Computed values

When NH2 adsorbed on Pt(111), with a quarter layer of O in fcc hollows (2×2) (coverage 0.94 per nm², intact) is calculated with rev-vdW-DF2, the shortest N(adsorbate)-Pt(surface) bond length is 2.06 Å.